First-principles data

We ran PBE0 on ordered HfS$_{1.5}$Se$_{0.5}$ in Pm, no. 6 and found that its computed largest gap near E$_F$ is 2.237 eV and its computed electronic gap between occupied and empty levels is 2.237 eV.
We ran HSE06 hybrid DFT on a Ni substitutional on Cu in Cu$_2$MgSe$_4$Si in Pmn2$_1$, no. 31 (1 of 8 replaced) and found that its computed largest gap near E$_F$ is 1.932 eV, its computed electronic gap between occupied and empty levels is 1.932 eV, its M$_{tot}$ per cell is 1 μ_B and its maximum local spin moment is 0.962 μ_B.
When an Al substitutional on vanadium in O$_4$VY in I4$_1$/amd, no. 141 (1 of 6 replaced) is calculated with HSE06 hybrid DFT (remark: doubtful: it includes the strain energy of another functional's geometry), the energy of substitution is 5.71 eV.
We ran r2SCAN meta-GGA on the (10-11) surface of Yb5Si3 in P63/mcm (9.5 Å film) and found that its work function is 2.77 eV.
We ran PET-OMat-S (machine-learned potential) on a CuMoO$_4$(110) slab in Cmcm, no. 63 (14.4 Å thick layer) and found that its E$_{surf}$ is 1.80 J m-2.
We ran GGA-PBEsol on Ni4Cu in I4/mmm and found that its computed bandgap energy is 0.00 eV.
We ran HSE06 hybrid DFT on ordered Cd$_{0.4}$Zn$_{0.6}$S$_{0.4}$Se$_{0.6}$ in R3m, no. 160 and found that its lattice parameter a is 4.072 Å, its c-axis lattice parameter is 50.27 Å, its D$_{calc}$ is 4.983 g/cm³, its ⟨d$_{NN}$⟩ is 2.456 Å and its shortest interatomic distance d$_{min}$ is 2.340 Å.
We ran PET-MAD-S 1.6 (machine-learned potential) on an Au$_2$CaMg$_4$(001) slab in P4$_2$/mnm, no. 136 (8.9 Å thick layer) and found that its E$_{surf}$ is 0.94 J m-2.
When a (001) film of TaRh (about 11 Å thick ({0001} on the underlying hexagonal axes), with Co for the outermost Rh) is calculated with r2SCAN meta-GGA, the computed bandgap energy is 0.00 eV.
We ran GGA-PBEsol on a Zr substitutional on W in D019 Ir$_3$W (1 of 6 replaced) and found that its energy of substitution is -1.69 eV.
When neutral antisite Sn on the S sublattice in SSe$_3$SnTa in P3m1, no. 156 (24-atom supercell) is calculated with MVS, the DOS within ~0.4 eV of E$_F$ is 0.322 states/eV per atom.
We ran MACE-MPA-0+D3(BJ) (machine-learned potential) on a neutral O interstitial in Hf3SnSe8 in P2/m (24-atom cell, from the pure elements) and found that its energy of formation is -1.90 eV.
When a F$_6$Li$_2$Nb(10$\bar{1}$0) slab in P$\bar{3}$1m, no. 162 (4.3 Å thick layer) is calculated with PET-MAD-S 1.6 (machine-learned potential), the E$_{surf}$ is 0.40 J m-2.
When Pt9InSn2 in P4/mmm is calculated with r2SCAN meta-GGA, the DOS within ~0.4 eV of E$_F$ is 0.439 states/eV per atom.
We ran r²SCAN+rVV10 on a Zr substitutional on Ti in C$_5$Hf$_2$Nb$_2$Ti in R3m, no. 160 (1 of 4 replaced) and found that its energy of substitution is 0.09 eV.
We ran r2SCAN meta-GGA on In8P3Sb5 in P4mm and found that its lattice parameter a is 5.748 Å and its c-axis lattice parameter is 12.87 Å.